Calculated properties

1. Nb1 Sn2 (I4/mcm), (101) facet, thickness t = 6.5 Å: r2SCAN (remark: doubtful: the cells may differ in a second way, such as a distortion that only some of them made, so their differences needn't come from the stated change) work function φ 4.31 eV
2. Ga1 Hf1 Ni1 (P-62m): r2SCAN a 6.816 Å, cell length c 3.374 Å, theoretical density 11.26 g cm⁻³, avg. NN distance rNN 2.549 Å, mean interatomic distance between hafnium and its 11 nearest neighbouring atoms 2.810 Å
3. ScNbO4 (scandium niobate) (C2/c): r2SCAN+D3(BJ)-ATM volume 10.9 Å3/atom
4. Al7 As1 P6 (Imm2), neutral point defect V_Al (site 2 of 4), 28 atoms per supercell: PBEsol mean radial displacement of the defect's first coordination shell (positive outward) -0.097 Å, largest atomic shift in the host crystal 0.227 Å
5. Ir7 Si6 Ti4 (Im-3m): PBEsol N(E) within ~0.4 eV of EF 0.692 states/eV per atom
6. Co1 Mn3 Si4 (R3): r2SCAN N(E) within ~0.4 eV of EF 0.482 states/eV per atom, spin polarization near EF -48.79 %, highest spin magnetic moment among all atomic sites 2.171 Bohr magnetons
7. Mo2 S1 Se3 (Pmc21): HSE06+D3 a 3.230 Å, unit-cell parameter b 5.591 Å, cell length c 12.98 Å, theoretical density 6.530 g cm⁻³, avg. NN distance rNN 2.443 Å, average interlayer spacing 6.490 Å
8. Fe1 Ni5 (P4/mmm), (101) facet, thickness t = 11.9 Å: r2SCAN surface energy γ 2.46 J m-2
9. Co4 Ge6 Hf1 (I-42m), (001) facet, thickness t = 4.3 Å: MACE-MPA-0 (machine-learned potential) surface energy γ 1.41 J m-2
10. Br6 Cs2 Ge1 (Fm-3m), (110) facet, thickness t = 7.5 Å: PBEsol surface energy γ 0.10 J m-2
11. CaMgCu (P21/c): r2SCAN volume 23.0 Å3/atom
12. InAt3 (C2/m), Mg substituting for In, 1 in 8: r2SCAN+D3(BJ) calculated width of the largest electronic gap close to EF 1.128 eV, calculated E_gap (HOMO-LUMO) 0.000 eV
13. V11 W2 (R-3m), neutral point defect Vac_W, supercell of 52 atoms, under tungsten-rich conditions: PBEsol energy of formation 5.77 eV
14. Co1 Ta5 (C2/m), (100) facet, thickness t = 14.4 Å: HSE06 (remark: doubtful: it includes the strain energy of another functional's geometry) surface energy γ 3.19 J m-2
15. CuO (P42/mmc): HSE06 (remark: doubtful: a missing or small moment may come from starting with too little spin, or none) N(E) within ~0.4 eV of EF 0.385 states/eV per atom
16. Ag5 Ca1 Mg1 (I-4m2), point defect Au_Mg, 1 in every 4 substituted: r2SCAN a 7.139 Å, cell length c 5.419 Å, average bond length at the dopant site (10 nearest neighbors) 2.888 Å, per-atom volume change ΔV/V0 -0.276 %
17. CaMgInZn4 (I-4m2): PET-MAD-S 1.6 (machine-learned potential) ΔE_mix vs. I4/mmm CaMg2Zn4 and I4/mmm CaIn2Zn4 -34.11 meV atom⁻¹
18. Ge1 Hf2 O8 Ti1 (P2/m): HSE06 calculated width of the largest electronic gap close to EF 3.878 eV, calculated E_gap (HOMO-LUMO) 3.878 eV
19. KAuO2 (Cmcm), (100) surface, 10.8 Å film: r2SCAN electron affinity χ 2.77 eV
20. Ag1 In2 (Fm-3m): r2SCAN (remark: doubtful) N(E) within ~0.4 eV of EF 0.335 states/eV per atom
21. Mg1 O7 Si2 Zr1 (C2), neutral point defect V_Si, 33 atoms per supercell: LDA+U calculated width of the largest electronic gap close to EF 3.657 eV, calculated E_gap (HOMO-LUMO) 0.000 eV
22. Co1 Ga1 Y1 (P31m): r2SCAN N(E) within ~0.4 eV of EF 0.830 states/eV per atom
23. Ca1 Ga1 Li1 N2 (P21/c), (010) facet, thickness t = 13.8 Å: PBEsol valence band maximum below the vacuum level 3.96 eV
24. Au1 Cu2 Lu4 Pd1 (Pm): LDA (VWN) calculated band gap Eg 0.00 eV
25. Hf4C3N (P4/mmm), (110) surface, 9.2 Å film: SOGGA work function φ 3.45 eV
26. In5GaP4Sb2 (C222), neutral Sb-on-In antisite (site 1 of 3), 24-atom cell, from the pure elements: HSE06 (remark: doubtful: it includes the strain energy of another functional's geometry) energy of formation 2.14 eV
27. L21 CeCu2In, neutral point defect V_In, 32 atoms per supercell: r2SCAN (remark: doubtful) total spin magnetic moment of the cell 7.11 Bohr magnetons
28. Ag1 Bi1 Sn1 (R-3m): r2SCAN volume 29.4 Å3/atom
29. In3PAsSb (Pm): PBEsol Voigt–Reuss–Hill shear modulus 24.85 GPa, Young's modulus (Voigt–Reuss–Hill average) 64.49 GPa, VRH Poisson's ratio 0.297, empirical-model Hv 3.753 GPa
30. Cu2 Se2 Sr1 (P-3m1), (11-20) facet, thickness t = 8.2 Å: WC (remark: doubtful: it includes the strain energy of another functional's geometry) surface energy γ 0.43 J m-2
31. O5 Sr2 Zn3 (Immm), (010) facet, thickness t = 4.2 Å: LDA electron affinity χ 2.78 eV
32. InGa3Se3S, Zn substituting for Ga (next to 1 In, 1 S and 2 Se) in a sheet, 1 in 12: r2SCAN substitution energy 0.70 eV